Computed values

When the band of the antisymmetric deformation of CH3 bonded to three Mo (the higher in wavenumber of 2 such; one mode per cell) at the reacting site before the step Me* → CH2* + H* (earlier: Me is adsorbed alone) on pristine Mo(110) (cell area 1.1 nm²) is calculated with DFT-PBEsol (remark: such values missed their lab check in r2SCAN+rVV10), the band position (harmonic approximation) is 1251 cm^-1.
When a pair made of Y at the Zr position and H at an interstitial site (Y_Zr–H_i) in zircon (ZrSiO4) (defect charge 0, C1 point symmetry) is calculated with RPBE at r2SCAN's lattice (remark: the structure may be metastable in r2SCAN), the hydrogen–oxygen bond distance in the defect center is 1.004 angstrom and the H···A distance (A = nearest acceptor faced by the defect H, here O) is 1.808 angstrom.
When gaseous Pt(vtms)(CO)2 (name: dicarbonyl(vinyltrimethylsilane)platinum) is calculated with ωB97X-D3(BJ), the zero-point vibrational energy (ZPVE) is 4.690 eV.
When the reaction cyclo[C(CH3)N(CH3)SiH2N(CH3)]* → SiH2N(C(CH3)(NCH3))(CH3)* on Ni/Si-terminated NiSi(010) (axes b < a < c) is calculated with harmonic transition-state theory on optB88-vdW//rev-vdW-DF2 (remark: the same calculation in rev-vdW-DF2 missed its lab check on barriers), the 200 °C forward rate constant, log10(k/s⁻¹) is 9.1, the 300 °C forward rate constant, log10(k/s⁻¹) is 9.8, the 400 °C forward rate constant, log10(k/s⁻¹) is 10.4 and the log10 k_r (s⁻¹) for the reverse reaction at 300 °C is 8.7.
When Cl abstraction from ZrCl4* by adsorbed Al(N(CH3)2)3, giving Al(N(CH3)2)3Cl* and ZrCl3*, on D023-structured ZrAl3(110) with Al termination is calculated with rev-vdW-DF2 (remark: this method puts whole depositions too far uphill), the ΔE_rxn (species adsorbed separately) is 0.87 eV.
When one impact of a neutral 25 eV Ar atom on single-layer WSe2 nanosheet (impinging along the normal 0.1 Å from the top atom (Se), path 0.10 Å from Se at the top and 1.81 Å from W sunk 1.7 Å below the top, 0 K substrate, snapshot at maximum force on the projectile) is calculated with r2SCAN molecular dynamics (remark: one trajectory, not a mean), the instantaneous force on the projectile is 47.9 eV/Å, the projectile–Se nearest-neighbor distance is 1.57 angstrom, the height of the topmost host atom minus that of the projectile is -1.39 angstrom and the kinetic energy (KE) of the impinging particle is 1.92 eV.
We ran r2SCAN+rVV10 on the etch step H2O2(g) → H2O (near the surface, with no covalent bond to it) + O (on a further Ge and a further Si), with the surface's Ge-Si parted (the first reaction of H2O2 near the Ge-Si dimer bond of (*Ge)(*Si)(*SiH)GeH) on H-terminated Si0.5Ge0.5(100)-(2×1) with one H per dimer atom (at a site with one Ge that starts bonded to H at 1.54, Si at 2.40, Si at 2.46 and Ge at 2.44 Å, 1.22 nm² cell) (remark: one random arrangement of the alloy) and found that its difference in outward supercell dipole between the transition state and the starting surface (TS minus surface) is -0.10 e Å, its Hirshfeld charge on the reacting Ge atom at the transition state is 0.05 e, its Hirshfeld charge on the reacting Si atom at the transition state is 0.07 e and its dipole change Δμ per cell along the outward surface normal (adsorbed-product state minus starting surface) is 0.06 e Å.
We ran PBEsol on HSE06 geometries on Ru at an interstitial site (Ru_i) in α-aluminum oxide (charge -1, spin 1/2, about C1 symmetry, nucleus: O with 4 Al at 1.88 to 2.11 Å and 1 Ru at 2.52 Å, 2.52 Å from the atom with the most spin) (remark: this charge is never the stable one) and found that its isotropic hyperfine interaction with the oxygen-17 nucleus is -32.7 MHz, its axial component of the ¹⁷O hyperfine tensor, (A∥ − A_iso)/2 is -4.15 MHz, its nuclear quadrupole coupling constant of ¹⁷O is 2.29 MHz and its Voronoi spin population of the atom is 0.033 electrons.
When dissociation of adsorbed MoO2Br2 into MoO2Br* and Br* on Si-terminated Mo5Si3(110) is calculated with RPBE//rev-vdW-DF2 (remark: the barrier may be too low, as DFT didn't follow the whole path; it probably has a faster way to split), the activation barrier relative to the adsorbed reactant is 0.14 eV and the transition-state energy relative to the gas-phase reactant is -0.82 eV.
We ran rev-vdW-DF2 on the band of the bend of CH bonded to two C and Ru (mixed with the C-C stretch of CH bonded to two C and Ru; the highest in wavenumber of 6 such; 2 modes per cell) at the reacting site after the step O-H* + RuCpEt(CO)2 → O-Ru(C5H5)(CO)2* + C2H6 on α-cristobalite SiO2(101) with 4.9 single silanols per nm² (1.6 nm² cell) (remark: such values missed their lab check in r2SCAN+rVV10; the product may have lower forms) and found that its harmonic vibrational frequency (intensity-weighted average) is 1411 cm^-1.
When a pair made of Al at the Hf position and N at the O position (Al_Hf–N_O) in ordered Hf0.5Zr0.5O2 [Pc] (polar orthorhombic phase, Hf and Zr in alternate (001) planes, charge +1, spin 1/2, on the O site with 2 Hf and 1 Zr at a mean 2.11 Å, about C1 symmetry, nucleus: O with 2 Zr at 2.03 to 2.15 Å and 1 Hf at 2.09 Å, 2.61 Å from the atom with the most spin) is calculated with DFT-HSE06, the PAW-sphere p spin population of the atom is 0.024 electrons.
When an ordered monolayer of the alcohol C12H26O (R-OH → RO* + H*, R = dodecyl, H* on a surface anion) on clean wurtzite ZnO(10-10) slab (coverage 3.98 molecules nm⁻², 2 per surface cell) is calculated with rev-vdW-DF2 (remark: this kind of calculation missed its lab check; such tilts were far too large; protons moved, so the layer isn't quite the equation's product), the mean tilt angle θ of the tails relative to the surface normal is 46 °.
When an In atom (bonded to 4 O; to 5 O without the defect; 2.46 Å from the defect) at an O vacancy holding two H (charge +2; as one H on metal and a hydroxyl; the missing O was bonded to 4 In; nearest metals In at 2.1 Å, In at 2.5 Å, In at 2.6 Å, In at 3.1 Å and In at 3.7 Å) in amorphous 3:1:1 indium-gallium-zinc oxide is calculated with DFT-r2SCAN (remark: not checked against measurements; a learned potential made the glass; without the cell's charged background, about 0.2 eV higher per unit of positive charge; with the core hole its sign may differ), the initial-state In 1s core-level binding energy shift relative to the In average in the defect-free film is 0.48 eV and the initial-state contribution to the In 1s binding energy shift, referenced to the same atom with no defect present is 0.15 eV.
We ran DFT-r2SCAN on BaF2 (barium fluoride) [Fm-3m] (fluorite, sheared on the (001) plane in the [110] direction, all other stresses relaxed to zero) and found that its elastic strain energy per atom at a shear strain of 21% is 66.9 meV/atom.
When an O vacancy near the interface of HfSiO4 on Si(001) (5.6 Å into the amorphous HfSiO4 from interface 1, the upper (001) face of Si against HfSiO4, at a site bonded to 1 Hf + 1 Si) is calculated with DFT-HSE06 (remark: one site in one model; a metastable level; not converged with the cell's size; a lower structure may be missing; this method missed its lab check), the E(+2/+1) − E_V, with E_V of Si is 0.02 eV, the (+2/+1) charge transition level below the CBM of Si is 1.10 eV, the (+2/+1) charge transition level above the a-HfSiO4 VBM is 2.93 eV and the trap level (+2/+1) below E_C of a-HfSiO4 is 2.97 eV.
We ran PBEsol ΔSCF on r2SCAN+rVV10 geometries on a Hf atom (in C4H12HfN2; bonded to 2 N, and to N of the surface) of the adsorbed product of the step Hf(NMe2)3* → Hf(NMe2)2* + NMe2* (earlier: Hf(NMe2)4 dissociates at its bond to NMe2) on clean (100)-oriented TiN surface (0.86 nm⁻² coverage) (remark: its lab check passed, but had no case like this; the program warned about the relaxation's electronic state; its calibration, in a metal, may not carry over; the product may have lower forms; less sure for a transition metal in a compound) and found that its binding energy of the Hf 4f7/2 photoemission line (zero at the Fermi level, calibrated using one measured line) is 14.69 eV.
When monoclinic P21/c HfO2 co-doped with Y (12.5%) and W (6.25%) on the cation sublattice (fully relaxed, single Hf26Y4W2O64 SQS) is calculated with HSE06 on r2SCAN+rVV10 geometries (remark: not checked against measurements), the computed electronic band gap (counting any defect levels) is 3.76 eV.
When antipolar orthorhombic Pbca HfO2 with an yttrium cation fraction of 12.5% and a compensating oxygen-vacancy concentration of 3.12% of O sites (Hf28Y4O62 SQS supercell, one configuration, matched to the polar phase's (111) plane at +2% biaxial strain, own lowest-energy orientation) is calculated with r2SCAN+rVV10 (remark: not checked against measurements), the computed electronic band gap (counting any defect levels) is 4.52 eV.
We ran DFT-r2SCAN on Ru at the Cd position (Ru_Cd) in CdTe (cadmium telluride) (μ_tot(q = 0) = 4 μB, μ_tot(q = -1) = 3 μB) and found that its mass-weighted lattice relaxation ΔQ between the 0 and -1 charge states is 2.19 amu^½ Å and its maximum atomic displacement between charge states 0 and -1 is 0.05 angstrom.
When one NO molecule in amorphous SiO2 network averaging 1/6 OH group per Si atom (model stoichiometry Si36O75H6) (most favorable site in one cell, center to nearest glass atom 3.19 Å before insertion, shortest contact after insertion 2.99 Å for N–O, no thermal motion) is calculated with r2SCAN+rVV10 (remark: the glass is a bond-switching model; the search can miss sites where the gas takes an electron or reacts), the net AIM charge on the molecule is -0.01 e, the spin population on the molecule normalised to that of the free molecule is 0.99, the molecular bond length is 1.165 angstrom, the greatest distance moved by any atom of the glass is 0.05 angstrom and the deformation energy of the glass is 0.00 eV.
We ran DFT-HSE06 on interstitial hydrogen near the Al2O3/Ge(001) heterointerface (0.9 Å into the amorphous Al2O3 from interface 1, the upper (001) face of Ge against Al2O3, bonded to 1 O at charge +1, bonded to 1 O at charge -1) (remark: one site in one model; one charge is only metastable; includes a wider rearrangement of the stack; the H stays a proton, with its electrons on the stack's own atoms; this method missed its lab check) and found that its E(0/-1) − E_V, with E_V of Ge is -0.07 eV, its (0/-1) charge transition level below the CBM of Ge is 0.74 eV, its (0/-1) charge transition level above the a-Al2O3 VBM is 2.21 eV and its trap level (0/-1) below E_C of a-Al2O3 is 3.23 eV.
We ran DFT-r2SCAN on wz-CdS (P6_3mc) with 2.78% I substitution on the S sublattice, 5.5×10²⁰ cm⁻³ (neutral dopants in a periodic supercell, lattice constants fixed at the undoped r2SCAN+rVV10 values, without SOC) (remark: not checked against measurements) and found that its ΔE_VBM (doped minus undoped, host cores aligned) is -0.018 eV, its Bloch spectral weight of the VB edge is 96 %, its I character at the top of the valence band is 0.8 %, its E_C(doped) − E_C(undoped) with the host cores aligned is -0.020 eV, its unfolded weight at the conduction band edge E_c is 99 % and its I contribution to the conduction band minimum is 0.8 %.
We ran PBEsol at r2SCAN's lattice on a pair made of O at the P position and H at an interstitial site (O_P–H_i) in GaP (gallium phosphide) (charge +2, Cs symmetry, local vibrational mode: the 2nd highest of 4, a bend or wag of H across its bond to O) and found that its vibrational wavenumber in the harmonic approximation using a cell with 64 sites and a single k point is 985 cm^-1.
When an antiparallel two-layer stack whose upper MgCl2 layer glides over the lower PtS2 layer from AbC AcB to AbC BaC stacking order (stacking order: bottom → top, anions: uppercase, in-plane lattices: strained to match) is calculated with DFT (LDA) (remark: not checked against measurements; the LDA lacks long-range dispersion), the work of separation of the AbC AcB stacked bilayer is 7.92 meV/Å².
When BAs (space group F-43m) doped with Te to 1.1×10²¹ cm⁻³ (3.12% substitution of As) (neutral dopants in a periodic supercell, undoped r2SCAN lattice parameters, without SOC) is calculated with TASK on r2SCAN geometries (remark: not checked against measurements), the E_F − E_CBM is 0.306 eV.
We ran DFT-PBEsol on magnesium atoms randomly occupying ruthenium lattice sites in Ru (ruthenium) [P6_3/mmc] (3.1 defects per 100 lattice sites) and found that its density of states at the Fermi level is 0.82 states/(eV atom).
When the aqueous cleavage of the Si-P bond of SiH2(OH)-PH2 (a cluster model of phosphorus-doped silicon) by acid hydrolysis with H3O⁺ (3 further explicit waters, etchant at 1 mol/L, direct path with no adduct) is calculated with LC-ωPBE-D3(BJ)/SMD//B3LYP-D4 (remark: this method missed its lab check; probably too high, as the hydronium must stay beside the bond), the overall free-energy barrier ΔG‡ (25 °C, largest climb from the reactants or any earlier minimum) is 70.6 kJ/mol and the decadic logarithm of the Eyring–Polanyi rate per bond in s⁻¹ at 25 °C with etchant at 1 mol dm⁻³ is 0.4.
When randomly placed Hf atoms on Al sites in NiAl [Pm-3m] (11.8 per 100 lattice sites, or 24% of the Al sites, atoms at rest, averaged over directions) is calculated with LDA + Kubo-Greenwood on PBEsol geometries (remark: not fully relaxed), the residual electrical resistivity is 75.9 uOhm cm and the ratio of residual resistivity ρ_0 to defect content is 6.4 μΩ cm per % of sites.
When Bi migration by the vacancy mechanism in NbAl3 [I4/mmm] (on Al's site, paired with a vacancy of Al) is calculated with optB86b-vdW on r2SCAN geometries (remark: not checked against measurements; activation energies built on it missed their lab check), the barrier to migration parallel to the (001) plane is 1.01 eV, the E_m (3D), upper bound is 1.92 eV and the E_saddle,max (solute hops) − E_min (solute–vacancy pair) is 0.66 eV.
We ran HSE06 on r2SCAN geometries on an H atom (of a hydroxyl; nearest O at 0.966 and 2.23 Å; its O has Zn at 1.99 Å (which has 4 O), Zn at 2.03 Å (4 O), Zn at 2.31 Å (5 O)) at an O vacancy holding two H (charge +2; as one H on metal and a hydroxyl; the missing O was bonded to 4 Zn; nearest metals Zn at 1.9 Å, Zn at 1.9 Å, Zn at 2.3 Å, Zn at 2.9 Å and Zn at 3.1 Å) in a-Ga-Zn-O (cation ratio Ga:Zn = 1:5) (remark: such values missed their lab check, which had only other elements; a learned potential made the glass) and found that its ²H quadrupole coupling constant C_Q is 0.307 MHz and its electric-field-gradient (EFG) asymmetry η is 0.06.
We ran harmonic transition-state theory on RPBE//rev-vdW-DF2 on W(CH3)6* → W(CH3)5* + CH3* on silicon-terminated tetragonal WSi2(112) with 3.2 preadsorbed N(CH3)2/nm² (surface cell area 1.24 nm²) (remark: may be too fast, as any rise to the separated fragments isn't counted) and found that its decadic logarithm of the reactive sticking coefficient at 300 °C in the absence of blocking by the layer is -15.3.
We ran rev-vdW-DF2 on Si2H6* → SiH3SiH2* + H* on Cl-precovered, Si-terminated NiSi2(111) (9.5 Cl/nm²) (surface cell area 1.15 nm²) (remark: this method missed its lab check on clean surfaces' barriers; the surface itself rearranges; the layer rearranges into a higher form than its reference, and a lower one may exist; it binds differently on the clean surface) and found that its E_TS(covered) − E_TS(clean), both relative to the gas phase is 1.10 eV.